Calculated properties

crystal, space group, case, method, result
Al7BN8, #8, "Ge replacing Al, an ordered alloy, on the 4b site with 4 N neighbours at a mean 1.88 Å", DD-RSH-CAM, distance between Ge and its nearest neighbor N in the +1 charge state 1.82 Å; off-centre displacement of the Ge atom at charge +1 0.01 Å; distance between Ge and its nearest neighbor N in the -1 charge state 1.92 Å; off-centre displacement of the Ge atom at charge -1 0.23 Å; distance between Ge and its nearest neighbor N in the -2 charge state 1.95 Å; off-centre displacement of the Ge atom at charge -2 0.27 Å
gallium nitride, -, Ge replacing Ga, DD-RSH-CAM, distance between Ge and its nearest neighbor N in the +1 charge state 1.87 Å; off-centre displacement of the Ge atom at charge +1 0.00 Å
GaAl7N8, #8, "Ge replacing Al, an ordered alloy, on the 4b site with 4 N neighbours at a mean 1.89 Å", DD-RSH-CAM, distance between Ge and its nearest neighbor N in the +1 charge state 1.85 Å; off-centre displacement of the Ge atom at charge +1 0.01 Å; distance between Ge and its nearest neighbor N in the -1 charge state 1.98 Å; off-centre displacement of the Ge atom at charge -1 0.02 Å
Si2ON2, Cmc21, Ge on Si's site, r2SCAN, distance between Ge and its nearest neighbor N in the -2 charge state 1.92 Å; off-centre displacement of the Ge atom at charge -2 0.45 Å